According to r2SCAN on r2SCAN+rVV10 geometries, a Zr atom (bonded to 4 N, and to 2 Si of the surface) of intact adsorbed Zr(NMe2)4 on Si(100)-p(2×2) (clean, buckled dimers) (coverage 0.85 per nm²) (remark: less sure, as electrons probably drifted into a level that the hole pulls down) has a Bader charge of Zr (with the core hole, counting its charge) of 1.95 e and an adsorbate's gain of Bader electrons with the core hole (which overstates the charge transfer) of 0.67.
According to r2SCAN+rVV10, adsorbed C2H6 on fluorinated monoclinic-phase HfO2(001) with a bridging F density of 7.6 nm⁻² (coverage 0.95 per nm², intact) (remark: one of several forms of this termination; the surface is metastable, as it has a lower form) has a deformation energy of the surface of 0.05 eV, a deformation energy of the adsorbate of 0.03 eV, an interaction energy of the deformed adsorbate and surface of -0.48 eV and a nonlocal dispersion term of the adsorption energy of -0.22 eV.
According to transition-state theory on HSE06-D3(BJ)//r2SCAN+rVV10, the etch step (*O)3SiF + PF5(g) → (*O)2SiF2 + *OPF4 (PF5 breaking the Si-O back bond) on noncrystalline SiO2 surface with 4.1 OH per 100 Å² (at the Si that starts bonded to F at 1.56, O at 1.61, O at 1.62 and O at 1.63 Å, whose 1.61 Å bond breaks, 1.45 nm² cell) (remark: r2SCAN+rVV10 missed its lab check on barriers; one patch of a glass that a learned potential made; one site of one small amorphous model; the surface is metastable, as it has a lower form) has a log10 of the rate of crossing the barrier in s⁻¹ (from the gas at 1 Torr, per free site, 25 °C) of -13.0, a log10 of the rate of crossing the barrier in s⁻¹ (from the gas at 1 Torr, per free site, 250 °C) of -7.6, a log10 of the rate of crossing the barrier in s⁻¹ (from the gas at 1 Torr, per free site, 600 °C) of -4.5, a log10 of the rate constant of crossing the barrier in s⁻¹ (from the adsorbed state, 25 °C) of -12.8, a log10 of the rate constant of crossing the barrier in s⁻¹ (from the adsorbed state, 250 °C) of -2.9 and a log10 of the rate constant of crossing the barrier in s⁻¹ (from the adsorbed state, 600 °C) of 2.4.
At the LAK on r2SCAN geometries level, a Ga atom (bonded to 5 O; to 4 O without the defect; 3.85 Å from the defect) at an O vacancy holding one H (charge -1; as H on metal; the missing O was bonded to 1 In, 1 Ga and 1 Zn; nearest metals Zn at 1.6 Å, In at 2.0 Å, Ga at 2.5 Å, Zn at 3.1 Å and Zn at 3.5 Å) in a-InGaZnO4 (cooling rate 270 K/ps) (remark: such values missed their lab check; a learned potential made the glass; it may ionize in a larger cell; metals trap two of the electrons, and in HSE06 such forms are almost never as stable as charge +1; includes a lasting rearrangement of the glass; the sign means little, as η is near 1) shows a quadrupole coupling C_Q of ⁷¹Ga of -16.7 MHz.
According to r2SCAN on HSE06 geometries, Mn on the Si site in 4H-carborundum (4H polytype, charge +1, spin 1, on the hexagonal site of Si, about C3v symmetry, nucleus: C with 4 Si at 1.88 to 1.89 Å, 3.62 Å from the atom with the most spin, mean of 3 alike) (remark: may be spin-contaminated; in a test radical the isotropic part was over 25% off the all-electron value) has an isotropic ¹³C hyperfine coupling a of 0.35 MHz and an axial ¹³C hyperfine coupling b (A∥ = a + 2b) of 0.55 MHz.
According to harmonic transition-state theory on rev-vdW-DF2, the reaction Ru(acac)3* → Ru(acac)2* + acac* on Ru(10-11) (acac: acetylacetonate) (remark: this method missed its lab check on barriers; close to its periodic image, so may depend on the cell's size) has a log10 of the forward rate constant in s⁻¹ (200 °C) of 7.7, a log10 of the forward rate constant in s⁻¹ (300 °C) of 8.7 and a log10 of the forward rate constant in s⁻¹ (400 °C) of 9.4.
According to r2SCAN + Landauer transport, asymmetric CSL boundary of fcc Cu with an O interstitial, Σ75, 52.2°, (3 -4 0)/(2 -11 10) (site ranked 69 of 96 from the most stable by a learned potential, 1.04 solute atoms per nm²) (remark: this method missed its lab check on pure metals' clean boundaries; it moved off that site as it relaxed) has a specific resistance added to the clean boundary's of 0.143 fΩ m², a specific resistance of 0.339 fΩ m², a mean electron reflection probability of 28.4 % and a Landauer conductance per area of 0.8369 ×10¹⁵ S/m².
At the HSE06 + Boltzmann transport with a constant mean free path level, YPt2Sn (space group P6_3/mmc) (r2SCAN structure) (remark: the same calculation in r2SCAN missed its lab check; so anisotropic that a polycrystal's value can lie far from the mean) shows an ordinary weak-field Hall coefficient at 295 K (negative if electron-like) (field along a) of 2.60 ×10⁻¹⁰ m³/C, an ordinary weak-field Hall coefficient at 295 K (negative if electron-like) (field along c) of 4.74 ×10⁻¹⁰ m³/C and an ordinary weak-field Hall coefficient at 295 K (negative if electron-like) (averaged over directions) of 3.31 ×10⁻¹⁰ m³/C.
At the hybrid DFT (HSE06) level, Sr on W's site in 2H-WS2 (space group P63/mmc) (remark: not converged with the cell's size; a lower state may be missing) shows a transition level above valence band (0/-1) of 0.06 eV, a transition level below conduction band (0/-1) of 1.53 eV, a transition level above valence band (-1/-2) of 0.85 eV and a transition level below conduction band (-1/-2) of 0.74 eV.
According to RPBE//rev-vdW-DF2, the reaction CH3OH* + Cl* → CH3O* + HCl* on the Mo(111) surface (remark: freeing the products takes more than this barrier; a lower minimum lies just before the saddle; no saddle was found on the path; a reactant or product has no intact minimum) has an energy of the proposed path's top above the separately adsorbed reactants of 1.18 eV.
At the optB88-vdW//r2SCAN+rVV10 level, MoOF4 adsorbed on a full inhibitor layer of acetylacetone (enol) (bound by Hacac + OH* → C5H7O2* + H2O; 3.6 per nm²), less one molecule per cell, on non-crystalline Al2O3 with 7.2 surface OH groups per square nanometer (1.11 nm² cell) (remark: not checked against measurements; one patch of a glass that a learned potential made; the slab has a lower form) shows a molecular adsorption energy (negative if bound) of -1.23 eV.
According to r2SCAN ΔSCF on r2SCAN+rVV10 geometries, a surface P atom (bonded to 3 In, and to Mo of the adsorbate; 0.4 Å below the adsorbate-free surface's top heavy atom) beside the adsorbed product of the step MoO2Cl2 → MoO2Cl* + Cl* on bare InP(110) (coverage 0.68 per nm²) (remark: its lab check passed, but had no case like this; the product may have lower forms) has a core-level P 2p3/2 binding energy (from the vacuum level of the adsorbate-free surface, calibrated to one measured line) of 133.97 eV, a core-level P 2p3/2 binding-energy shift (relative to the substrate's own line) of 0.64 eV, an initial-state part of the P 2p3/2 shift (relative to the substrate's own line) of 0.45 eV and a final-state (screening) part of the P 2p3/2 shift (relative to the substrate's own line) of 0.19 eV.
According to ωB97M-V//ωB97X-D3(BJ), gas-phase ZnFCl fragmenting into ZnF and atomic chlorine (remark: not checked against measurements) has a bond dissociation energy at 0 K of 4.39 eV.
At the hybrid DFT (HSE06) level, a defect pair of a vacancy and H in an interstitial position in C (carbon) (space group Fd-3m) (charge -2, spin 1/2, about Cs symmetry, nucleus: C with 3 C at 1.48 to 1.51 Å, with the most spin, mean of 2 alike) shows a principal ¹³C hyperfine value (smallest in size) of 153 MHz, a principal ¹³C hyperfine value (middle in size) of 153 MHz, a principal ¹³C hyperfine value (largest in size) of 278 MHz and a core-polarization part of the isotropic ¹³C hyperfine coupling of -46.3 MHz.